M06-SX run on monoclinic ZnCd5Se3TeS2 in Pm finished: theoretical E_gap = 1.39 eV
HSE06 run on cubic LiAg3ZrSe4 in P-43m finished: theoretical E_gap = 2.22 eV
HSE12+SOC run on CuHg2BS4 in I-4, (100) surface, 5.4 Å film finished: theoretical E_gap = 3.35 eV
PBEsol run on Ba, (0001) film, about 14 Å thick, with Sr for the outermost Ba finished: theoretical E_gap = 0.00 eV
HSE06 run on tetragonal Fe3Pd4Co in I4/mmm finished: theoretical E_gap = 0.00 eV
HSE06 run on Hf2CoNi6, thin (001)-oriented layer, thickness t ≈ 12 Å (ordered-cell indices), Ru substitution at the outermost Ni sites finished: theoretical E_gap = 0.00 eV
B3PW91 run on SiS2 in C2/c finished: theoretical E_gap = 4.25 eV
OFR2 run on tetragonal MgZrZn2 in P4/mmm finished: theoretical E_gap = 0.00 eV
HISS run on tetragonal Cu8In(110) in I4/mmm, 11.0 Å thin film finished: theoretical E_gap = 0.00 eV
HSE06 run on Sc4Rh2CoPd in R-3m finished: theoretical E_gap = 0.00 eV
optB88-vdW run on hexagonal SrMgAl4(10-10) in P6/mmm, 16.1 Å thin film finished: theoretical E_gap = 0.00 eV
MS0 run on trigonal Ir2CoAl in P3m1 finished: theoretical E_gap = 0.00 eV
PBEsol run on monoclinic Zr2Ta3Ge4(010) in P2_1/c, 10.4 Å thin film finished: theoretical E_gap = 0.00 eV
HSE06 run on Ba2Si in Pnma, (010) surface, 7.9 Å film (remark: doubtful) finished: theoretical E_gap = 0.27 eV
HSE06 run on TiNb2Mo3 in P4/mmm, (110) surface, 9.0 Å film finished: theoretical E_gap = 0.00 eV
PBEsol run on SrCaSe4 in P4/nbm finished: theoretical E_gap = 0.33 eV
HSE06 run on CsSnS3, thin (110)-oriented layer, thickness ≈ 7 Å, Se substituted for the outermost S finished: theoretical E_gap = 2.95 eV
HSE06 run on triclinic MgHgZn2Te3Se in P1 finished: theoretical E_gap = 1.66 eV
r²SCAN run on hexagonal MgYTl(10-10) in P-62m, 19.4 Å thin film finished: theoretical E_gap = 0.00 eV
PBEsol+DMFT run on MnSe2O5 in C2/c, (001) surface, 5.1 Å film finished: theoretical E_gap = 4.02 eV
HSE06 run on Rb3KThSe4 in P1 finished: theoretical E_gap = 2.44 eV
HSE06 run on rhombohedral AlSnS2(11-20) in R-3m, 3.5 Å thin film finished: theoretical E_gap = 0.00 eV
HISS run on tetragonal NaCuC2 in P4/mmm finished: theoretical E_gap = 2.57 eV
BEEF-vdW run on hexagonal VGe2(11-20) in P6_222, 4.0 Å thin film finished: theoretical E_gap = 0.00 eV